DFT results

NaBiZnTe3 (space group P2_1/m) by r2SCAN+rVV10 → Bi 6s orbital occupancy per atom 2.0, normalized first moment of the occupied Bi 6s projected density of states about the VBM -10.40 eV, Bi 6p orbital occupancy per atom 2.5, Zn 3d orbital occupancy per atom 10, normalized first moment of the occupied Zn 3d projected density of states about the VBM -6.82 eV, Te 5s orbital occupancy per atom 1.9
Ca2CoRhSn4 (space group Amm2) by r²SCAN → Sn 5p orbital occupancy per atom 3.0, band center ε_5p − E_F of occupied Sn states -3.06 eV
Sr2Cu4SnSb3 (space group P-4m2) by r²SCAN → Sb 5s orbital occupancy per atom 1.7, band center ε_5s − E_F of occupied Sb states -9.69 eV, Sb 5p orbital occupancy per atom 4.2, band center ε_5p − E_F of occupied Sb states -3.09 eV
Ba3In2Sn2 (space group Immm) by r²SCAN → Ba 5p orbital occupancy per atom 6.0, band center ε_5p − E_F of occupied Ba states -14.16 eV, In 5s orbital occupancy per atom 1.2, band center ε_5s − E_F of occupied In states -5.77 eV, In 5p orbital occupancy per atom 2.5, band center ε_5p − E_F of occupied In states -2.29 eV